clean a-Al<sub>2</sub>O<sub>3</sub> slab, C atom (bonded to 3 H and C) of intact adsorbed EtOH, coverage 0.90 × 10¹⁴ cm⁻² / PBEsol ΔSCF on r²SCAN+rVV10 geometries (remark: one small patch, and a learned potential made the glass; at best metastable, as a reacted form is lower) / C 1s binding energy (referenced to the vacuum level of the adsorbate-free surface, calibrated to one measured line): 291.16 eV
hydroxylated m-HfO<sub>2</sub>(-111) with terminal and bridging OH coverages of 2.3 and 2.3 nm⁻², C atom (in C10H14IrO4; bonded to H and 2 C; one of 2 alike) of the adsorbed product of the step O-H* + Ir(acac)3 → O-Ir(acac)2* + Hacac, coverage 0.76 × 10¹⁴ cm⁻² / PBEsol ΔSCF on r²SCAN+rVV10 geometries (remark: its lab check passed, but had no case like this; the product may have lower forms) / C 1s binding energy (referenced to the vacuum level of the adsorbate-free surface, calibrated to one measured line): 289.34 eV